First-principles data

At the MACE-MPA-0 (machine-learned potential) level, trigonal CGeSi10 [P3m1, #156] (-2% biaxial strain in the (0001) plane) (remark: without LO-TO splitting) shows a highest phonon wavenumber at q = 0 (without LO–TO splitting) of 647 cm^-1.

According to vdW-DF3-opt1, SiTe2 [Ibam] (+0.75% biaxial strain in the (001) plane) (remark: without LO-TO splitting) has a highest phonon wavenumber at q = 0 (without LO–TO splitting) of 393 cm^-1.